Computed values

Compound; Space group; Case; Functional; Remark; Defect formation energy [eV]
Pt2Pd2GeSi; No. 47; neutral antisite Pt on the Si sublattice (Pt_{Si}), 24-atom supercell, elemental reference states; r2SCAN+rVV10; doubtful: it includes the strain energy of another functional's geometry; 3.2
ordered PtIn1.5Ga0.5; No. 115; neutral interstitial Ga (Ga_{i}), 24-atom supercell, elemental reference states; AM05; doubtful: it includes the strain energy of another functional's geometry; 0.6
Ga3P2As; No. 115; neutral antisite P on the As sublattice (P_{As}), 24-atom supercell, elemental reference states; PBE+D3(BJ); doubtful: it includes the strain energy of another functional's geometry; -0.2
Ta2TiC3; Immm; neutral C vacancy (site 2 of 2), 30-atom cell, from the pure elements; vdW-DF; doubtful: it includes the strain energy of another functional's geometry; 0.8